First-principles data

[r2SCAN+rVV10 on rescaled rev-vdW-DF2 geometries] substitutional Ti on the Si site 5.1 Å beneath the Si/Ti-terminated (0001) surface of Ti5Si3 (remark: the same calculation in rev-vdW-DF2 missed its lab check on pure metals; the slab may have a lower magnetic state): formation energy of substitutional Ti on the Si site (referenced to the elemental solids) = 3.23 eV
[harmonic transition-state theory on r2SCAN+rVV10//rev-vdW-DF2] reaction CH3Cl* → CH3* + Cl* on Si-terminated ZrSi2(021) (axes c < a < b) (remark: the same calculation in rev-vdW-DF2 missed its lab check on barriers): log10(k_1/s⁻¹), forward step, T = 200 °C = 10.8, log10(k_1/s⁻¹), forward step, T = 300 °C = 11.3, log10(k_1/s⁻¹), forward step, T = 400 °C = 11.7, log10 k_b (s⁻¹ per site, unit coverages) at 300 °C = -11.7, log10 γ at 300 °C, γ = reaction probability per gas-surface collision = -0.4
[PW6B95-D3(BJ)//ωB97X-D3(BJ)] MoO2F2 + SiH2Cl2 → MoO2(SiHCl2)F + HF (silylation, gas phase) (remark: not checked against measurements): H(TS) − H(separated reactants) at 298 K on the singlet (S = 0) surface = 170.7 kJ/mol
[r²SCAN] O segregants at the asymmetric 52.2° Σ75 (3 -4 0)/(2 -11 10) grain boundary in fcc Cu, minimum-energy arrangement found, solute density 8.34 atoms nm⁻² (remark: a lower structure may exist): nearest-neighbour O–Cu spacing (minimum) = 1.85 Å, ⟨q_Bader⟩ of solute O = -1.11 e, average Voronoi volume per O solute atom = 9.9 Å3